Calculated properties

| crystal | space group | system | method | remark | result |
|---|---|---|---|---|---|
| Si impurity in a Σ7 [-111](321) symmetric tilt boundary of BCC W | - | dopant on W site, 1.06 dopant atoms/nm² | r2SCAN + Landauer transport | this method missed its lab check on pure metals' clean boundaries; may not be converged | solute contribution to the specific grain boundary resistance 0.19 fΩ m²; specific resistance 1.37 fΩ m²; 1 − T̄ (T̄ = mean electron transmission probability) 53.2 %; Landauer conductance per unit cross-sectional area 0.3894 ×10¹⁵ S/m² |
| Ge(100)-2×1 saturated with one OH and one H per dimer (OH groups aligned on one side of the row) | - | band of the N-C stretch of CH2 bonded to C and N (mixed with the C-C stretch of CH3 bonded to C; rock of CH3 bonded to C; 2 modes per cell) at the reacting site after the step O-H* + Hf(NEtMe)4 → O-Hf(NEtMe)3* + HNEtMe, supercell cross-section 1.3 nm² | PBEsol | not checked against measurements; the product may have lower forms | IR intensity per cell with the field normal to the surface 7.6 km/mol |
| tetragonal iridium(IV) oxide | P42/mnm | Fe diffusion by exchange with a vacancy, occupying the Ir lattice site, associated with a missing Ir atom | r2SCAN | not checked against measurements | solute–vacancy binding energy (positive = attractive) 0.01 eV |
| monoclinic zirconium(IV) oxide | P21/c | F_O–Ga_Zr pair, charge +1, spin 1/2, on the O site with 3 Zr at a mean 2.09 Å, about C1 symmetry, nucleus: F with 2 Zr at 2.10 to 2.12 Å and 1 Ga at 2.40 Å, part of the defect, 2.78 Å from the atom with the most spin | HSE06 | a lower, rearranged state exists; in a test radical the isotropic part was over 25% off the all-electron value | isotropic ¹⁹F hyperfine coupling constant -3.18 MHz; anisotropic ¹⁹F hyperfine constant b (A∥ = a + 2b) 4.19 MHz |
| gaseous SiH2(NCO) | - | name: dihydrido(isocyanato)silicon | binary-encounter-Bethe (BEB) theory on G0W0 levels//ωB97X-D3(BJ) | not checked against measurements | electron energy at the ionization cross section maximum 76 eV |
| Al(CH3)3* dissociation to Al(CH3)2* + CH3* on CH3-precovered Ru(10-15) (7.4 CH3 nm⁻²) | - | cell cross-section 1.35 nm^2 | harmonic transition-state theory on rev-vdW-DF2 | this method missed its lab check on clean surfaces' barriers; the layer rearranges into a higher form than its reference, and a lower one may exist; any barrier to entering the layer is left out; may be too fast, as any rise to the separated fragments isn't counted | log10 of the reactive uptake coefficient at 300 °C, excluding site blocking by the layer -0.2 |
| 4H-carborundum | - | Ca_Si center, quasicubic silicon position in the 4H lattice, net charge +1, spin magnetic moment 3 μ_B | HSE06 (partly with r2SCAN force constants) + T-matrix | not checked against measurements; the defect's scattering is probably a little low; a charged defect's resonance can depend on the cell's size; leaves out scattering by the defect's spin or reorientation; from a small supercell, whose images affect the defect strongly | lowest-lying phonon scattering resonance frequency, phase-shift derived, sharp or broad 3.9 THz |
| hexagonal dipalladium silicide | P-62m | Co_Pd center, most stable of the symmetry-inequivalent sites, chemical-potential limits from the pure elements or the onset of spontaneous vacancies, other compounds neglected | PBEsol on r2SCAN geometries | not checked against measurements | heat of solution of bulk cobalt at the Pd-rich limit 0.73 eV; heat of solution of bulk cobalt at the Si-rich limit -0.42 eV |
| rutile titanium(IV) oxide | - | Pd_Ti center, charge +2, spin 1, about Cs symmetry, nucleus: Ti with 6 O at 1.82 to 2.18 Å, 2.18 Å from the atom with the most spin, mean of 2 alike | HSE06 | a lower, rearranged state exists | net unpaired spin inside the atomic Voronoi polyhedron -0.017 electrons; PAW-sphere s spin population of the atom -0.001 electrons; atomic p spin population ρ_p (PAW sphere) -0.002 electrons; d-orbital spin population in the atom's PAW sphere -0.015 electrons |
| amorphous HfO2 with 6.7 OH per nm² | - | band of the O-H stretch of hydrogen-bonded OH bonded to two Hf (one mode per cell) at the reacting site before the step O-H* + SiMe3(NMe2) → O-SiMe3* + HNMe2, 1.2 nm² cell | r2SCAN+rVV10 | such values missed their lab check in r2SCAN+rVV10; one small patch, and a learned potential made the glass; rough for a hydrogen-bonded group | Morse-estimated fundamental ν_01 3313 1/cm |
| O_i in the interfacial region of SiO2 on Si(110) | - | 1.2 Å deep in the Si from interface 2, bonds to 2 Si at charge 0 vs. 2 Si at charge -2 | HSE06 | one site in one model; one charge is only metastable; its rebonding leaves an atom further out short of a bond; a charge may be bound only by the small cell; this method missed its lab check; includes rebonding | vertical trap level E_T − E_V(Si) for charge -1 → 0 0.42 eV; E(q = 0, geometry of q = -1) − E(q = 0, relaxed geometry) 3.37 eV; ΔQ between the relaxed geometries of charge states 0 and -1 11.5 amu^½ Å |
| reaction in water of the H2PO4⁻ anion with the silicon nitride model compound Si(NH2)F2-N(SiH3)2 to break the Si–N bond | - | 3 added explicit waters, c(etchant) = 1 mol/L, along the associative path | PBE0-D3(BJ)/SMD//B3LYP-D4 | this method missed its lab check | ΔG of adduct intermediate IM4 with respect to the separate reactants at 25 °C -32.5 kJ/mol; TS5 Gibbs free energy w.r.t. reactants at infinite separation (H transfer, 25 °C) -18.4 kJ/mol; ΔG(INT5, adduct) at 25 °C relative to separated reactants -30.3 kJ/mol; ΔG‡ of the Si-N bond-breaking transition state TS6 with respect to the separated reactants at 25 °C -9.8 kJ/mol; G(product complex) − G(separated reactants) at 25 °C -55.8 kJ/mol |
| cubic boron nitride | - | Be_B–Va_N pair, charge -1, spin 1/2, about Cs symmetry, nucleus: Be with 3 N at 1.67 to 1.70 Å, part of the defect, 2.48 Å from the atom with the most spin | HSE06 | - | principal ⁹Be hyperfine coupling smallest in magnitude 1.50 MHz; ⁹Be hyperfine tensor principal value intermediate in absolute size 4.28 MHz; ⁹Be hyperfine eigenvalue with the largest magnitude 4.60 MHz |
| a-InGaZnO (In:Ga:Zn = 2:3:1) | - | O atom (bonded to 1 In and 2 Ga; 3.58 Å from the defect) at interstitial H (charge -1; as a hydroxyl; nearest metals Ga at 2.4 Å, Ga at 2.5 Å, In at 2.6 Å, Ga at 2.7 Å and In at 2.9 Å) | LAK on r2SCAN geometries | such values missed their lab check; a learned potential made the glass; it may ionize in a larger cell; metals trap two of the electrons, and in HSE06 such forms are almost never as stable as charge +1 | C_Q(¹⁷O) 4.12 MHz |
| α-cristobalite SiO2(101) with 4.9 single silanols per nm² | - | band of the Zr-N stretch of N bonded to two C and Zr (mixed with the skeletal bend at N bonded to two C and Zr; the lower in wavenumber of 2 such; one mode per cell) at the reacting site after the step O-SiMe3* + ZrCp(NMe2)3 → O-Zr(C5H5)(NMe2)2* + SiMe3(NMe2) (earlier: SiMe3(NMe2) binds at O-H and loses NMe2 as HNMe2), 1.6 nm² cell | r2SCAN+rVV10 | the product may have lower forms | ⟨d⟩ of the stretching bonds 2.129 Å; Cartesian harmonic force constant k coupling the two atoms along their bond 10.9 eV/Å²; portion of the band attributable to the stated motion 39 % |
| a-InGaZnO4 at a low density of 5.24 g/cm³ | - | O atom (neighbours Ga at 1.86 Å (which has 3 O), Zn at 1.99 Å (4 O), In at 2.09 Å (5 O); 2.78 Å from the defect) at an O vacancy (charge 0; the missing O was bonded to 2 Ga and 1 Zn; nearest metals Ga at 1.3 Å, Ga at 1.5 Å, Zn at 3.1 Å, Ga at 3.9 Å and In at 3.9 Å) | r2SCAN with a full core hole | such values missed their lab check; a learned potential made the glass | O K-edge NEXAFS onset shift referenced to the same atom without the defect -0.43 eV; change in oxygen K-edge X-ray absorption centroid energy from that of the same atom without the defect -0.08 eV |
| RuSi | Pm-3m | in shear on (001) along [100], other stresses relaxed | PBEsol | - | Cauchy shear stress τ under 1.4% shear deformation 1.10 GPa; Cauchy shear stress τ under 3.5% shear deformation 3.00 GPa; Cauchy shear stress τ under 7% shear deformation 6.69 GPa; Cauchy shear stress τ under 10.5% shear deformation 10.6 GPa |
| the reaction Si2H6* → 2 SiH3* on Si-terminated Mo3Si(110) precovered with 5.9 I per nm² | - | 1.35 nm² cell | RPBE//rev-vdW-DF2 | not checked against measurements; it may split as it lands; an adsorbed state may be short-lived | ΔE_rxn (species adsorbed separately) 1.67 eV |
| Au at the Σ5 (001) twist grain boundary in fcc Cu | - | solute swapped for a Cu atom 1.1 Å from the plane of the boundary, one per 0.64 nm² of boundary area | r2SCAN | this method missed its lab check | segregation energy from substitutional solution in bulk copper (negative when the solute is bound) -0.28 eV |
| the gas-phase abstraction Ru(MeCp)2 + OH → Ru(cyclo[C(CH2)CHCHCHCH])(MeCp) + H2O | - | - | ωB97M-V//ωB97X-D3(BJ) | this method missed its lab check on activation energies | 298 K activation enthalpy for the doublet channel measured from the separated-reactant asymptote -10.9 kJ/mol |
| acetic acid adsorbed on chlorinated α-Al2O3(0001), with 5.1 terminal Cl and 5.1 bridging OH per nm² | - | molecular adsorption, coverage 0.73 nm⁻² | r2SCAN+rVV10 | - | shortest bond from adsorbate O to surface Al 2.01 Å; shortest O-H···O hydrogen bond length, from surface H to acceptor O 1.56 Å; largest C-O bond length change upon adsorption -0.064 Å; maximum change in C–C bond length upon adsorption -0.022 Å; largest O-H bond length change upon adsorption 0.019 Å |
| a-InGaZnO (In:Ga:Zn = 5:1:3) | - | O atom (neighbours Zn at 1.98 Å (which has 4 O), In at 2.10 Å (5 O), In at 2.26 Å (5 O), In at 2.28 Å (5 O)), pristine structure from quench run 5, 1 eV line broadening, absolute energy scale set by the measured peak of ZnO | LAK with a full core hole on r2SCAN geometries | such values missed their lab check; a learned potential made the glass | oxygen K-edge XAS onset (0.25 Mb cross-section threshold) 531.55 eV; O K-edge absorption centroid position in the 528–548 eV window 538.29 eV; photon energy of the 1st of 2 absorption maxima at the oxygen K edge 533.5 eV; energy position of oxygen K-edge XANES peak 2 of 2 539.2 eV |
| bulk AlP (F-43m) in which 1.56% of the phosphorus sites are occupied by germanium (impurity density 3.8×10²⁰ cm⁻³) | - | without spin-orbit coupling, r2SCAN cell size and shape kept as before doping, periodically spaced neutral dopants, local point group 3m | TASK on r2SCAN geometries | not checked against measurements; another form is close in energy, and other methods may prefer it; the valence band edge is ill-defined | calculated Ge p in-gap level position (majority spin, mean) relative to the valence band maximum 0.01 eV; calculated majority-spin Ge p gap-level bottom above the VBM -0.22 eV; calculated E_top(Ge p, majority spin, in gap) − E_VBM 0.19 eV; fractional occupation of the in-gap Ge p level in the majority spin channel 100 %; Ge site projection of the spin-majority Ge p-derived gap state 28 % |
| ZrCl4 adsorbed on amorphous Si3N4 (F: 4.3 nm⁻², NH: 4.3 nm⁻²) | - | molecular adsorption, coverage 0.86 nm⁻² | rev-vdW-DF2//r2SCAN+rVV10 | not checked against measurements; one small patch, and a learned potential made the glass; the surface is metastable, as it has a lower form | adsorbate binding energy E_b (more negative = stronger binding) -0.80 eV |
| surface dissociation step Al(C2H5)2F* + * → Al(C2H5)2* + F* on Al/Ru-terminated RuAl(110) | - | - | r2SCAN+rVV10//rev-vdW-DF2 | this method puts whole depositions too far uphill; the slab's lower magnetic state isn't used | ΔE_rxn (species adsorbed separately) 0.63 eV |
| SrF2(s) | Fm-3m | etch reaction SrF2(s) + NH3(g) → SrF(NH2)(g) + HF(g) | HSE06-D3(BJ)//r2SCAN+rVV10 | only r2SCAN+rVV10 has a lab check's verdict | energy change of the overall reaction per etched atom 6.20 eV |
| trigonal Al3Ni2 | P-3m1 | Na diffusion by exchange with a vacancy, Ni-site species + V_Ni pair, chemical-potential range cut off by elemental precipitation or spontaneous vacancies, stability against other compounds not imposed | PBEsol on r2SCAN geometries | the same calculation in r2SCAN missed its lab check; an upper bound; diffusion in real samples may be far faster | Q with thermal equilibrium vacancies (Ni-rich limit) 3.41 eV; Q with thermal equilibrium vacancies (Al-rich limit) 1.86 eV |
| amorphous In-Zn-O with In:Zn = 5:1 | - | O atom (neighbours In at 2.05 Å (which has 4 O), In at 2.15 Å (5 O), In at 2.25 Å (5 O), In at 2.38 Å (6 O); 2.63 Å from the defect) at an O vacancy (charge +2; the missing O was bonded to 2 In and 2 Zn; nearest metals Zn at 2.3 Å, In at 2.4 Å, In at 2.4 Å, Zn at 2.7 Å and In at 3.8 Å) | r2SCAN ΔSCF | not checked against measurements; a learned potential made the glass; without the cell's charged background, about 0.2 eV higher per unit of positive charge | O 1s BE shift vs. mean O BE of the defect-free film 0.68 eV |
| reaction Co(acac)2(g) + 1.269 Al(CH3)3(g) → Co(s) + 1.269 Al(acac)(CH3)2(g) + 0.6538 CHCCHCO(g) + 0.4038 CO2(g) + 1.904 CH4(g) | - | acac: acetylacetonate | ωB97M(2) with measured sublimation enthalpies | the same calculation in ωB97M-V missed its lab check | reaction enthalpy ΔH at T = 298 K -1.30 eV |
| clean Al(100) + 0.8 F/nm² | - | recoil ejection of Al from the surface, θ = 0° kick along the outward normal to Al, 4.996 eV, anchored by 8 Al-Al and 1 Al-F bonds, 1.16 Å below the highest atom, 1.27 nm² cell, 0 K, single trajectory | r2SCAN molecular dynamics | - | local magnetic moment in the atomic spheres of the Al at 9 fs 0.00 Bohr magnetons; local magnetic moment in the atomic spheres of the Al at 19.08 fs 0.00 Bohr magnetons; local magnetic moment in the atomic spheres of the Al at 29.83 fs 0.00 Bohr magnetons; local magnetic moment in the atomic spheres of the Al at 41.45 fs 0.00 Bohr magnetons; local magnetic moment in the atomic spheres of the Al at 51.93 fs 0.00 Bohr magnetons; local magnetic moment in the atomic spheres of the Al at 65.77 fs 0.00 Bohr magnetons |
| adsorbed hydrogen atom on an iridium (111) surface already carrying 2.5 cyclopentadienyl ligands per square nanometer | - | cell cross-section 1.61 nm^2 | RPBE//rev-vdW-DF2 | the same calculation in rev-vdW-DF2 missed its lab check on clean surfaces | E_f [reference species: H2(g)] -0.29 eV |
| S-decorated O vacancy near the interface of amorphous Al2O3 on amorphous InGaZnO4 | - | distance from interface 2 into the amorphous Al2O3: 0.4 Å | HSE06 | one site in one model; shallow levels aren't counted; the defect moves or rebonds away from this site; includes a wider rearrangement of the stack; a more oxidized form may be more stable; a charge that is stable in HSE06 wasn't tried in r2SCAN; its depth differs with its charge | stable defect charge at E_F − E_V = 0, with E_V that of a-InGaZnO4 6 e |